With r²SCAN+rVV10, we obtain for Y6InTe5 (C2/m) an Y 4d projected DOS at the Fermi level (states/eV per Y atom) of 0.68, an In 5s projected DOS at the Fermi level (states/eV per In atom) of 0.005, an In 5p projected DOS at the Fermi level (states/eV per In atom) of 0.19, a Te 5s projected DOS at the Fermi level (states/eV per Te atom) of 0.005 and a Te 5p projected DOS at the Fermi level (states/eV per Te atom) of 0.071.
Calculations on SrCaAg (C2/m) with r2SCAN yield a modulus of rigidity (G) of 10.0 GPa, a Young's modulus (Y) of 26.1 GPa, a ν of 0.30, a crystal density of 3.67 g/cc, an incompressibility K of 21.3 GPa and a universal elastic anisotropy index of 2.1.